DFT results

At the r2SCAN level, a (10$\bar{1}$0)-oriented slab of Co$_{2}$Ga$_{3}$RhZr$_{3}$ (~12 Å thick, indexed on the ordered crystal's axes, outermost Co replaced by Fe) shows an average DOS within approximately ±0.2 eV of the Fermi level of 0.753 states/eV per atom.

According to r2SCAN, Cd$_{2}$SeTe(100) surface [P4/nmm] (film thickness 8.3 Å) has an ionization potential (IP) of 5.07 eV.

At the HSE06 level, the neutral point defect V$_{Al}$ in AlNiO$_{4}$Sc [Imma] (28-atom simulation cell, with respect to the elemental phases) (remark: not the ground state; doubtful: it includes the strain energy of another functional's geometry) shows a defect formation enthalpy ΔH$_{f}$ of 11.82 eV.

At the HSE06 level, GeMg$_{2}$O$_{6}$Si [C2/m] shows a calculated E$_{g}$ of 5.73 eV.

According to PBEsol, MgLa2O4 [Cmce] has a cell volume per atom of 13.5 Å^3/atom.

At the revTPSS level, an isolated sheet of β-ITe [C2/m] (thickness of 2 layers) shows an ionization potential (IP) of 5.86 eV.

At the vdW-DF2 level, La$_{2}$Rh$_{4}$Si$_{3}$Ti [C222] shows an average DOS within approximately ±0.4 eV of the Fermi level of 0.715 states/eV per atom.

According to r2SCAN, the neutral point defect V$_{Cs}$ in C$_{6}$CoCs$_{2}$LiN$_{6}$ [Fm$\bar{3}$m] (supercell size: 32 atoms) has an average outward movement of the atoms coordinating the defect site of 0.025 Å and a maximum host-atom displacement Δr$_{max}$ of 0.084 Å.